DFT results

HSE06@PBE predicts that rhombohedral Sn3S2Se4 in R3, #146 has a calculated band gap Eg of 1.26 eV.

PBE+D4 predicts that the (101) facet of rutile-type silicon dioxide (film thickness 6.8 Å) (remark: doubtful: it includes the strain energy of another functional's geometry) has an E_surf of 2.26 J m-2. When SiO2 (amorphous) is measured, the mean surface energy is 0.259 J/m² (296 K, surface in air, HF solution calorimetry).

r²SCAN gives a neutral missing In atom in indium(III) nitride (periodic cell with 36 atoms) a cell spin magnetic moment of 3.075 μ_B and a largest local spin magnetic moment μ_spin of 0.539 μ_B.

r²SCAN gives the (11-20) facet of rhombohedral InGaNAs in R3m, #160 (film thickness 5.4 Å) an E_vac − E_CBM of 4.52 eV.

PBEsol predicts that the (010) facet of orthorhombic ordered Hf0.8Zr0.2N in Immm, #71 (film thickness 4.5 Å) has a workfunction of 2.90 eV.

PBEsol predicts that the (11-20) facet of rhombohedral CdSnSbBi in R3m, #160 (film thickness 7.0 Å) has a density of states within about 0.2 eV of the Fermi energy of 0.525 states/eV per atom.

PET-OMat-S (machine-learned potential) gives the (100) facet of monoclinic cobalt monogermanide in C2/m, #12 (film thickness 11.4 Å) an E_surf of 1.66 J m-2.

r²SCAN gives Ta2WTiSi4 in Pmm2 a density of states within about 0.4 eV of the Fermi energy of 0.444 states/eV per atom.

AM05 gives an Al dopant on a Sn site in cubic tin monophosphide (sublattice concentration 1/16) (remark: doubtful: it includes the strain energy of another functional's geometry) an energy of substitution of -0.36 eV.

r²SCAN predicts that the (001) facet of orthorhombic YGe3 in Cmcm, #63 (film thickness 9.7 Å) has a workfunction of 4.09 eV.

r²SCAN gives the (111) facet of cubic GdPt3 in Pm-3m, #221 (film thickness 7.1 Å) a workfunction of 4.37 eV.

RPBE predicts that the (110) facet of tetragonal SrZn2Ag in P4/mmm, #123 (film thickness 9.7 Å) has a workfunction of 2.83 eV.